DFT results

α-In₂Se₃-type In₂Se₂Te monolayer ordered Se-In-Te-In-Se upward, uniform polarization switching, lattice not relaxed, at the highest-energy point of the path by r2SCAN+rVV10 (remark: not checked against measurements) → shortest In–Se bond length for 4-coordinate In 2.64 angstrom, longest In–Se bond distance at the 4-coordinate In site 2.68 angstrom, d(In–Te) for 4-fold coordinated In 2.72 angstrom, shortest In–Se bond length for 6-coordinate In 2.67 angstrom, longest In–Se bond distance at the 6-coordinate In site 2.72 angstrom, shortest In–Te bond length for 6-coordinate In 2.98 angstrom